First-principles data

* a Ge vacancy near the interface of HfO2/SiO2 on Si0.5Ge0.5(001) strained to Si, 1.7 Å into the Si0.5Ge0.5 from interface 1, the upper (001) face of Si0.5Ge0.5 against SiO2, at a site bonded to 4 Si: r2SCAN (remark: one site in one model; one charge is only metastable; the defect moves or rebonds away from this site; includes a wider rearrangement of the stack; not converged with the cell's size; the same calculation in HSE06 missed its lab check) transition level above valence band of Si0.5Ge0.5 (+1/0) -0.47 eV
* interstitial O near the SiO2/Si0.5Ge0.5(001) interface, with the Si0.5Ge0.5 strained to Si, d = 1.7 Å from interface 1 into Si0.5Ge0.5, q = 0: 2 Si neighbours, q = -2: 3 Si neighbours: HISS (remark: one site in one model; one charge is only metastable; its depth differs with its charge; the same calculation in HSE06 missed its lab check) transition level above valence band of Si0.5Ge0.5 (0/-1) 4.95 eV, transition level above valence band of Si0.5Ge0.5 (0/-2) 2.86 eV
* Si vacancy close to the interface of a Si0.5Ge0.5 epilayer pseudomorphically strained to Si(001), 2.0 Å on the Si side of interface 1, site bonded to 4 Si atoms: HISS (remark: one site in one model; a nearby site is lower; a lower state of another sort isn't counted; the same calculation in HSE06 missed its lab check) transition level above valence band of Si0.5Ge0.5 (0/-1) 0.39 eV, transition level above valence band of Si0.5Ge0.5 (-1/-2) 0.63 eV